Computed values

Calculations on CaMnAsH (space group #129) (pressurized to 15 GPa) with v2-sregTM yield a near-Fermi-level density of states (DOS, window half-width ≈ 0.2 eV) of 0.305 states/eV per atom, a spin polarization around the Fermi energy of -20.09 % and a maximum atom-resolved spin moment of 1.812 Bohr magnetons.